First-principles data

Q: What does RPBE//rev-vdW-DF2 give for the decomposition step of surface-bound cyclic C(CH2CH3)CH2CH2CHCHCH to cyclic C(CH2CH3)CH2CHCHCHCH plus adsorbed H on Ru(10-11)?
A: The transition-state energy relative to the adsorbed reactant is 0.12 eV and the apparent activation barrier, referenced to the gas-phase reactant is -0.69 eV.

Q: What does rev-vdW-DF2 give for the surface reaction CHCO_ads → CH_ads + CO_ads over Mo(321) (remark: this method missed its lab check; the saddle has no imaginary mode on a rigid slab)?
A: The transition-state energy relative to the adsorbed reactant is 0.85 eV.